the reaction CH$_{2}$CHC* + O* → CHCHC* + OH* on the Rh(111) surface was studied in harmonic transition-state theory on r²SCAN+rVV10//rev-vdW-DF2 (remark: the same calculation in rev-vdW-DF2 missed its lab check on barriers; the slab's lower magnetic state isn't used), where its log10 of the forward rate constant in s⁻¹ (200 °C, per site at unit coverages) equals -0.5, its log10 of the forward rate constant in s⁻¹ (300 °C, per site at unit coverages) equals 1.9, its log10 of the forward rate constant in s⁻¹ (400 °C, per site at unit coverages) equals 3.6 and its log10 of the backward rate constant in s⁻¹ (300 °C, per site at unit coverages) equals 3.0.
Within harmonic transition-state theory on optB88-vdW//rev-vdW-DF2, the dissociation of adsorbed MoF$_{2}$ into adsorbed MoF and F on Mo(111) (remark: the same calculation in rev-vdW-DF2 missed its lab check on barriers) is found to have a log10 of the forward rate constant in s⁻¹ (200 °C) of 10.0, a log10 of the forward rate constant in s⁻¹ (300 °C) of 10.5, a log10 of the forward rate constant in s⁻¹ (400 °C) of 10.9 and a log10 of the backward rate constant in s⁻¹ (300 °C, per site at unit coverages) of 10.8.
the surface reaction Mo(NH)Cl$_{2}$(ads) → MoNCl$_{2}$(ads) + H(ads) on the Mo/N-terminated (001) plane of β-Mo$_{2}$N was studied in harmonic transition-state theory on optB88-vdW//rev-vdW-DF2 (remark: the same calculation in rev-vdW-DF2 missed its lab check on barriers; the barrier may be too low, as DFT didn't follow the whole path), where its log10 of the forward rate constant in s⁻¹ (200 °C) equals 3.7, its log10 of the forward rate constant in s⁻¹ (300 °C) equals 5.2, its log10 of the forward rate constant in s⁻¹ (400 °C) equals 6.3 and its log10 of the backward rate constant in s⁻¹ (300 °C, per site at unit coverages) equals 3.7.
Cl atom transfer from adsorbed NbCl$_{5}$ to the Si-terminated NbSi$_{2}$(10-12) surface, leaving NbCl$_{4}$* was studied in harmonic transition-state theory on rev-vdW-DF2 (remark: this method missed its lab check on barriers; the surface itself rearranges; it probably has a faster way to split), where its log10 of the forward rate constant in s⁻¹ (200 °C) equals 9.4, its log10 of the forward rate constant in s⁻¹ (300 °C) equals 10.0, its log10 of the forward rate constant in s⁻¹ (400 °C) equals 10.5, its log10 of the backward rate constant in s⁻¹ (300 °C, per site at unit coverages) equals 3.7 and its log10 of the reaction probability per collision from the gas (300 °C) equals 0.0.